First-principles data

Crystal & System & Functional & Remark & Result \\
\hline
monoclinic ZrO2(-111) hydroxylated to 4.5 bridged OH groups/nm² & surface Zr atom (bonded to 7 O, and to F of the adsorbate; 1.2 Å below the adsorbate-free surface's top heavy atom) beside intact adsorbed hexafluorobutadiene, θ = 0.75 nm⁻² & r²SCAN ΔSCF on r²SCAN+rVV10 geometries & its lab check passed, but had no case like this; less sure for a transition metal in a compound & core-level Zr 3d5/2 binding-energy shift (relative to the substrate's own line) 0.59 eV; initial-state part of the Zr 3d5/2 shift (relative to the substrate's own line) 0.47 eV; final-state (screening) part of the Zr 3d5/2 shift (relative to the substrate's own line) 0.12 eV \\
hydroxylated hexagonal La2O3(0001), with 10.0 OH per nm² & Zr atom (in C9H24N3Zr; bonded to 3 N, and to 2 O of the surface) of the adsorbed product of the step O-H* + Zr(NEtMe)4 → O-Zr(NEtMe)3* + HNEtMe, coverage 0.83 per nm² & HSE06 ΔSCF on r²SCAN+rVV10 geometries & not checked against measurements; one of several forms of this termination; the surface is metastable, as it has a lower form; the product may have lower forms; a little less sure, as it converged slowly; less sure for a transition metal in a compound & core-level Zr 3d5/2 binding-energy shift (relative to Zr bonded to 4 N in gaseous Zr(NEtMe)4) -1.13 eV \\